Calculated properties

We ran r²SCAN+U on rhombohedral Na3Mo4O12 (No. 148) and found that its rigidity modulus is 20 GPa and its Young's modulus (Y) is 51 GPa.

When Ni2Cu2Zn3Ge (R-3m) is calculated with r²SCAN+rVV10, the K0 is 160 GPa.

We ran r2SCAN on monoclinic SrCaMgTeO6 (No. 7) and found that its theoretical band gap is 3.81 eV.

We ran r2SCAN on Cd3Al2Si3O12 (Ia-3d) and found that its net magnetic moment μ is 0.00 Bohr magnetons per atom.

We ran r2SCAN on the (011) surface of CrVO4-type VPO4 (Cmcm) (on: cation) (remark: with the H2O split) and found that its energy change upon H2O adsorption on a metal or metalloid ion is -1.92 eV and its E_ads(H2O) − E_ads(NH3) on a metal or metalloid ion is -0.28 eV.

When rhombohedral RbCu9Sn4 (No. 166) is calculated with r²SCAN+rVV10, the mass density is 7.38 g/cm^3, the formation energy with respect to competing phases is 84 meV/atom, the E_coh is 3.69 eV/atom and the total DOS at the Fermi energy is 0.39 per eV per atom.

When Li2Pd2Se (Pn-3m) is calculated with r2SCAN, the net magnetic moment μ is 0.00 Bohr magnetons per atom.

We ran r2SCAN on orthorhombic MgSc2NbN4 (No. 65) and found that its ΔHf is -1.72 eV/atom.